| compound | space group | case | functional | result |
|---|---|---|---|---|
| ThMg2 | Fd-3m | - | DFT-r2SCAN | ν (Hill average) 0.327; polycrystalline longitudinal sound velocity 3.626 km/s; v<sub>t</sub> (polycrystal) 1.839 km/s; elastic Debye temperature θ<sub>D</sub> 207.0 K |
| Ni<sub>3</sub>FeMn<sub>2</sub> | Pmmm, #47 | shear strain of +6.75% between the [010] and [100] directions | RPBE | magnetic moment 1.95 μ_B/atom |
| CrTi<sub>2</sub>N<sub>3</sub> | P-3m1, #164 | +4.5% axial strain in the [0001] direction | DFT-PBEsol | density of states N(E) averaged over approximately E<sub>F</sub> ± 0.2 eV 0.506 states/eV per atom; spin polarization around the Fermi energy 16.74 %; largest local spin magnetic moment μ<sub>spin</sub> 2.257 μ_B |
| BiAuSSe | R3m, #160 | at a pressure of 3 GPa | DFT-PBEsol | hole effective mass (harmonic mean over directions) 0.528 mₑ |